Computed values

clean, distorted cubic TaN(100) surface, surface Ta atom (bonded to 5 N, and to S of the adsorbate; 0.6 Å below the adsorbate-free surface's top heavy atom; one of 2 alike) beside reacted H2S (split into SH (on Ta) and H (on Ta)), coverage 0.65 × 10¹⁴ cm⁻²
functional: RPBE ΔSCF on r2SCAN+rVV10 geometries
remark: its lab check passed, but had no case like this; the thin slab distorts; the surface is metastable, as it has a lower form; the slab is probably too thin, so it may be 0.4 eV off; other products may be lower
Ta 4f7/2 chemical shift referenced to the substrate's own Ta 4f7/2 line: -0.30 eV